Task: estimate the rVV10 result for inverse spinel Fe3O4.
Answer: rigidity modulus μ of the isotropic aggregate 53.2 GPa, Young's modulus of a randomly oriented polycrystal 144 GPa, polycrystalline Poisson's ratio ν 0.359, c11 231 GPa, c12 140 GPa and c13 140 GPa
In the lab, Fe3O4 (Fd-3m) shows a shear modulus of 60.3 GPa (magnetite, inverse spinel, single crystal, VRH average from single-crystal constants, GHz ultrasonic interferometry), a Young's modulus of 230 GPa (cubic, 293 K, polycrystal average from single-crystal data), a Poisson's ratio of 0.26 (magnetite, isotropic polycrystalline average), a C11 of 270 GPa (magnetite, spinel, single crystal, 298 K) and a C12 of 106 GPa (magnetite, single crystal, 298 K).

Task: estimate the revPBE+D3 result for CaMn2O4 in Pbcm (remark: in its own antiferromagnetic order).
Answer: magnetization M 0.00 μ_B/atom